Calculated properties

## tetragonal MoMgPb2O6 (I4/m), biaxial ε_∥ = -2%, (001) plane
DFT (LDA) results
volume: 12.0 A^3/atom

## TaVN2 (P-6m2), -1.2% biaxial strain in the (10-10) plane
DFT-PBE results
c-axis length: 5.478 angstrom
volumetric mass density: 11.11 g cm⁻³
nearest-neighbor distance averaged over all atoms: 2.117 angstrom
minimum first-shell coordination distance d_min of Ta: 2.192 angstrom
longest Ta bond length in the first coordination shell: 2.204 angstrom
strain perpendicular to the (10-10) plane: 0.638 %